Simulation summary

| compound | symmetry | case | functional | result |
|---|---|---|---|---|
| Mg2Hg2TeSe3 | R3m | - | PET-OMat-S (machine-learned potential) | formation energy per atom -0.63 eV per atom |
| Sr2HfNbO6 | P4/mmm, #123 | +2.25% uniaxial strain along [110], other dimensions held | LDA | near-Fermi-level density of states (DOS, window half-width ≈ 0.2 eV) 0.249 states/eV per atom; strain energy 7.192 meV/atom; uniaxial stress (+ tensile, − compressive) 7.857 GPa |